In3Al2As4Sb in Cm, (010) surface, 8.5 Å film; DFT-PBE; E_vac − E_VBM 5.04 eV
rutile GeO2, (001) facet, 8.7-Å-thick slab; HSE06@PBE; E_vac − E_VBM 8.46 eV
Ga3In2AlAs6 in #157, (10-10) facet, 12.3-Å-thick slab; HSE06@PBE; E_vac − E_VBM 5.32 eV
NbHfO4 in #59, (100) facet, 7.1-Å-thick slab; r2SCAN+SOC; E_vac − E_VBM 3.20 eV
rock-salt CaTe in #225, (001) facet, 9.4-Å-thick slab; DFT-r2SCAN; E_vac − E_VBM 4.83 eV
beta-Si3N4, (0001) facet, 4.4-Å-thick slab; HSE06@PBE; E_vac − E_VBM 6.74 eV
SiO2, (10-10)-oriented slab, around 7 angstroms thick, outermost oxygen swapped out for sulfur; revPBE; E_vac − E_VBM 6.36 eV
Al2O3, (100)-oriented slab, around 12 angstroms thick, outermost aluminum swapped out for scandium; AM05; E_vac − E_VBM 6.50 eV
orthorhombic CrYO3, (100) facet, 11.2-Å-thick slab; DFT (LDA) (remark: not the ground state); E_vac − E_VBM 4.41 eV
ordered Sn0.5Ge0.5Bi2Te4 in #8, two-dimensional (2D) nanosheet, number of layers: 1; PBEsol+D3(BJ) (remark: doubtful); E_vac − E_VBM 5.07 eV
InBAlAs3 in #44, (100) facet, 3.8-Å-thick slab; DFT (LDA); E_vac − E_VBM 4.67 eV
Janus PtSSe in #156, two-dimensional (2D) nanosheet, N = 2 layers; DFT (LDA) (remark: doubtful); E_vac − E_VBM 4.64 eV
Pb3S2Se in #139, (110) facet, 9.0-Å-thick slab; DFT-PBEsol; E_vac − E_VBM 4.40 eV
AlBN2, (11-20) film, about 7 Å thick (on the ordered crystal's own axes); DFT-PBEsol; E_vac − E_VBM 5.01 eV
ordered Sn0.25Ge0.75 in #160, (11-20) facet, slab thickness 8.3 Å, H-passivated; DFT-PBEsol; E_vac − E_VBM 4.45 eV
Bi3Sb3Se4Te5, neutral Se antisite on the Te site (site 5 of 5) in a sheet, 30-atom supercell; optB86b-vdW (remark: doubtful); E_vac − E_VBM 5.32 eV
MgZnO2 in Pmc21, (010) surface, 16.8 Å film; DFT-PBEsol; E_vac − E_VBM 5.19 eV
ordered In0.5Ga0.5S in #156, two-dimensional (2D) nanosheet, N = 3 layers; PBE+D3(BJ) (remark: doubtful); E_vac − E_VBM 5.72 eV
C in #227, (110) facet, slab thickness 5.0 Å, H-passivated; DFT-PBE; E_vac − E_VBM 3.49 eV
ordered Sn0.5Si0.5O2 in #113, (100) facet, 9.1-Å-thick slab; DFT-PBEsol; E_vac − E_VBM 7.15 eV
YAgTe2 in P-421m, (100) surface, 6.9 Å film; DFT-PBEsol; E_vac − E_VBM 5.38 eV
CaF2, (010)-oriented slab, thickness: approx. 7 Å; HSEsol; E_vac − E_VBM 9.50 eV
Na3HF2 in #12, (100) facet, 15.1-Å-thick slab; DFT-PBE; E_vac − E_VBM 4.49 eV
WMo3S8 in Cm, sheet, 1 layer; DFT (LDA); E_vac − E_VBM 6.14 eV
AlIn2As2Sb in #156, (11-20) facet, 6.5-Å-thick slab; DFT-HSE06; E_vac − E_VBM 5.39 eV
ordered W0.5Mo0.5SSe in #8, two-dimensional (2D) nanosheet, number of layers: 1; r2SCAN+D3(BJ) (remark: doubtful); E_vac − E_VBM 5.49 eV
1T-PtSe2, two-dimensional (2D) nanosheet, N = 2 layers; PBE+D3(BJ); E_vac − E_VBM 4.79 eV
ordered Mg0.8Zn0.2O in #71, (010) facet, 8.4-Å-thick slab; HSE06@PBE; E_vac − E_VBM 6.33 eV
zinc-blende HgSe, (110) facet, 11.1-Å-thick slab; DFT-PBE; E_vac − E_VBM 5.31 eV [experiment: HgSe (F-43m): ionisation energy = 5.8 eV (photoelectric threshold)]
ordered Mg0.4Cd0.2Hg0.4S in #119, (100) facet, 8.2-Å-thick slab; DFT (LDA) (remark: doubtful: the cells may differ in a second way, such as a distortion that only some of them made, so their differences needn't come from the stated change); E_vac − E_VBM 5.99 eV
cubic BaCl2 in #225, (110) facet, 12.9-Å-thick slab; HSEsol; E_vac − E_VBM 7.10 eV
B2AsSb in #160, (11-20) facet, 3.6-Å-thick slab; DFT-PBE; E_vac − E_VBM 5.13 eV